Computed values

We ran HSE on rhombohedral Li4CuAl3O8 [R-3m, #166] and found that its calculated band-gap energy is 2.7 eV.

When orthorhombic TiPd2Pt5 [Pbam, #55] is calculated with r²SCAN, the Ti 3d contribution to N(EF) in states per eV per Ti atom is 0.29, the Pd 4d contribution to N(EF) in states per eV per Pd atom is 0.86 and the Pt 5d contribution to N(EF) in states per eV per Pt atom is 0.80.

When tetragonal Ba2Pt3ZnGa4 [P-4m2, #115] is calculated with r²SCAN, the reflectivity at 450 nm is 51 %, the reflectivity at 550 nm is 62 %, the reflectivity at 633 nm is 59 % and the reflectivity at 650 nm is 60 %.

We ran r²SCAN+rVV10 on trigonal Ba3Pd6Sb2As [P-3m1, #164] and found that its ρ is 7.37 g/cc.